{"formula": "gas-phase reaction cyclo[C(CH2CH3)CH2CH2CHCHCH] → cyclo[C(CH2CH3)CH2CHCHCHCH] + H", "xc": "ωB97M-V//PBE0-D3(BJ)", "remark": "not checked against measurements", "enthalpy of reaction at 298 K [kJ mol⁻¹]": 312.9}
{"formula": "amorphous In-Ga-O with In:Ga = 1:2", "case": "Ga atom (neighbours O at 1.87, 1.90, 1.91, 1.98 and 1.99 Å; nearest metal Ga at 3.05 Å), quenched structure 2, no defects", "xc": "r²SCAN ΔSCF", "remark": "not checked against measurements; a learned potential made the glass", "EB(Ga 2p) − ⟨EB(Ga 2p, defect-free film)⟩ [eV]": 0.15}